Compound & Space group & Functional & Result \\
\hline
PuP2H8Cl6 & Fm-3m & r2SCAN+rVV10 & average atomic basin volume of plutonium from Bader analysis 17.7 Å³; average atomic basin volume of phosphorus from Bader analysis 9.9 Å³; average atomic basin volume of hydrogen from Bader analysis 8.5 Å³; average atomic basin volume of chlorine from Bader analysis 32.4 Å³ \\
Na2PbUCl8 & P2/m & r2SCAN+U & average atomic basin volume of sodium from Bader analysis 9.7 Å³; average atomic basin volume of lead from Bader analysis 25.2 Å³; average atomic basin volume of uranium from Bader analysis 19.0 Å³; average atomic basin volume of chlorine from Bader analysis 35.9 Å³ \\
Ni5Ge2 & C2/c & r2SCAN & average atomic basin volume of nickel from Bader analysis 10.9 Å³; average atomic basin volume of germanium from Bader analysis 12.6 Å³ \\
C18H13BrO2S & P21 & r2SCAN+rVV10 & average atomic basin volume of carbon from Bader analysis 10.3 Å³; average atomic basin volume of hydrogen from Bader analysis 6.3 Å³; average atomic basin volume of oxygen from Bader analysis 15.6 Å³; average atomic basin volume of sulfur from Bader analysis 23.1 Å³; average atomic basin volume of bromine from Bader analysis 34.8 Å³ \\
BaNiSc2S4 & Cmcm & r2SCAN & average atomic basin volume of barium from Bader analysis 24.1 Å³; average atomic basin volume of nickel from Bader analysis 12.5 Å³; average atomic basin volume of scandium from Bader analysis 10.6 Å³; average atomic basin volume of sulfur from Bader analysis 25.7 Å³ \\
LaZn2Ga & Amm2 & r2SCAN & average atomic basin volume of lanthanum from Bader analysis 22.7 Å³; average atomic basin volume of zinc from Bader analysis 18.7 Å³; average atomic basin volume of gallium from Bader analysis 21.3 Å³ \\
Ba2Mg4In3Sn & P-4m2 & r2SCAN & average atomic basin volume of barium from Bader analysis 30.9 Å³; average atomic basin volume of magnesium from Bader analysis 10.4 Å³; average atomic basin volume of indium from Bader analysis 49.8 Å³; average atomic basin volume of tin from Bader analysis 45.1 Å³ \\
C14H7F4NO & P-1 & r2SCAN+rVV10 & average atomic basin volume of carbon from Bader analysis 8.9 Å³; average atomic basin volume of hydrogen from Bader analysis 6.3 Å³; average atomic basin volume of oxygen from Bader analysis 15.3 Å³; average atomic basin volume of nitrogen from Bader analysis 15.3 Å³; average atomic basin volume of fluorine from Bader analysis 15.0 Å³ \\